Computed values

The aluminum–carbon complex (Al_{Si}–Cᵢ) in silicon (charge 0, C2v symmetry) was studied in HSE06 at r2SCAN's lattice, where its mean bond length d_C–Si from the defect C to its 2 nearest Si atoms (64-atom host supercell, 1×1×1 k-mesh) equals 1.810 Å and its bond length r(Al–C) at the defect centre (64-site cell, one-point Brillouin-zone sampling) equals 1.880 Å.
Within PBEsol ΔSCF on HSE06 geometries, an O atom (bonded to 2 Si at 1.64 to 1.67 Å and 1 Hf at 2.21 Å; 0.5 Å into the amorphous SiO2 from the SiO2/HfO2 interface nearest the channel's upper face) in a stack of HfO₂/SiO₂/Si(110) (remark: atoms' shifts narrowly missed their lab check; one small model of the interface) is found to have an O 1s XPS chemical shift referenced to the mean line in the interior of the amorphous SiO₂ above the channel of 0.76 eV, an O 1s initial-state shift with respect to the average binding energy in the interior of the amorphous SiO₂ on top of the channel of 0.86 eV and a final-state (FS) part of the oxygen 1s photoemission shift, measured from the average line inside the amorphous SiO₂ atop the channel of -0.10 eV.
Within r2SCAN+rVV10, Ca-Ti co-doped wurtzite AlN with 16.7% Ca and 16.7% Ti on the cation sites ((0001) film at -1% biaxial strain, one quasi-random Al32Ca8Ti8N48 cell, single domain) (remark: not checked against measurements) is found to have an elastic constant C11 of 298 GPa, an elastic constant C12 of 142 GPa, an elastic constant C13 of 118 GPa, an elastic constant C33 of 262 GPa and an elastic constant C44 of 80 GPa.
Mo(CO)6 adsorbed on amorphous SiO₂ with Si-bound CH₃ groups at an areal density of 4.1 nm⁻² (1.45 nm² cell) was studied in r2SCAN+rVV10 (remark: one patch of a glass that a learned potential made; the slab may have a lower form), where its minimum O(molecule)–Si(surface) distance equals 3.49 Å and its net Bader charge of the adsorbed molecule equals -0.02 e.
Within r2SCAN+rVV10 with HSE06 band edges, a copper interstitial defect (Cuᵢ) in molybdenite (molybdenum disulfide) [P6₃/mmc, no. 194] (with the pure elements as reservoirs) (remark: a lower state may be missing; not checked against measurements) is found to have a defect formation energy E^f for a mid-gap Fermi level of 0.87 eV and a lowest-formation-energy charge state at midgap of 1 e.
Zr-doped anatase TiO₂ (1 Zr replacing Ti per 8 f.u.) ((001) film at -2% biaxial strain, space group P1) was studied in HSE06 on r2SCAN+rVV10 geometries (remark: not checked against measurements), where its calculated band gap equals 3.93 eV.
Within HSE06 on r2SCAN geometries, an In atom (bonded to 5 O; 3.65 Å from the defect) at an O vacancy (charge 0; the missing O was bonded to 3 In; nearest metals In at 1.9 Å, In at 2.0 Å, In at 3.0 Å, Zn at 3.3 Å and In at 3.6 Å) in reduced-density amorphous InGaZnO₄ (ρ = 4.75 g cm⁻³) (remark: such values missed their lab check, which had only other elements; a learned potential made the glass) is found to have a quadrupole coupling constant C_Q of ¹¹⁵In of 286 MHz.
an O vacancy near the interface of amorphous Al2O3 on amorphous InGaZn4O7 (0.2 Å into the amorphous Al2O3 from interface 1, total charge 0, reaction: the O vacancy + H2 → 2 H on its cations) was studied in r2SCAN (remark: one path at one site in one model; not checked against measurements), where its activation barrier in the forward direction equals 0.59 eV, its ETS − EFS equals 1.42 eV and its energy difference between final and initial states, E_f − Ei equals -0.83 eV.
Within scalar-relativistic r2SCAN, a neutral N atom interacting with a neutral Bi atom in vacuum (lowest electronic state found, spin-unrestricted) is found to have a difference between the numbers of majority- and minority-spin electrons at 1.1 Å of 0.00, a difference between the numbers of majority- and minority-spin electrons at 1.2 Å of 0.00, a difference between the numbers of majority- and minority-spin electrons at 1.3 Å of 0.00, a difference between the numbers of majority- and minority-spin electrons at 1.4 Å of 0.00, a difference between the numbers of majority- and minority-spin electrons at 1.5 Å of 0.00 and a difference between the numbers of majority- and minority-spin electrons at 1.6 Å of 0.00.
Within HSE06 on r2SCAN geometries, an O atom (bonded to 1 Ga and 3 Zn; 3.46 Å from the defect) at interstitial H (charge -1; as a hydroxyl; nearest metals Zn at 2.3 Å, Ga at 2.4 Å, Ga at 2.4 Å, In at 2.8 Å and In at 3.2 Å) in amorphous In-Ga-Zn oxide (In:Ga:Zn = 1:3:2) (remark: such values missed their lab check; a learned potential made the glass; metals trap two of the electrons, and in HSE06 such forms are almost never as stable as charge +1; includes a lasting rearrangement of the glass) is found to have a ¹⁷O C_Q of -2.77 MHz.
Within r2SCAN on r2SCAN+rVV10 geometries, a surface Co atom (bonded to 9 Co, and to O of the adsorbate; 0.2 Å above the adsorbate-free surface's top heavy atom) beside intact adsorbed MeOH on bare Co(0001) (coverage 1.19 per nm²) is found to have a Bader charge on Co in the ground state of 0.16 e, a final-state partial charge on Co from Bader analysis, including the charge of the core hole of 0.05 e, a local spin magnetic moment on Co in the ground state of 1.88 Bohr magnetons and a local spin magnetic moment on Co in the core-hole state of 0.58 Bohr magnetons.
a single Rh adatom on suspended graphene with a tetravacancy made by removing one C atom and its three neighbours, each of its 6 edge atoms terminated by one H was studied in RPBE on r2SCAN+rVV10 geometries (remark: the same calculation in r2SCAN+rVV10 missed its lab check), where its ETS − E_free atom for penetration through the sheet equals -1.94 eV and its ETS for penetration vs. adatom on the pristine sheet equals -1.03 eV.